Computed values

[HSE06] Ca0.75Sr0.25V3O7 (Pnma, No. 62), chemically disordered alloy: theoretical band gap Eg = 3.83 eV
[HSE06] CaSn0.375V0.625O3 (Pnma, No. 62), chemically disordered alloy: theoretical band gap Eg = 2.33 eV
[HSE06] Zn0.875Cd0.125GeP2 (I-42d, No. 122), chemically disordered alloy: theoretical band gap Eg = 1.90 eV
[r2SCAN] Ta12NbO33 (C2): theoretical band gap Eg = 0.00 eV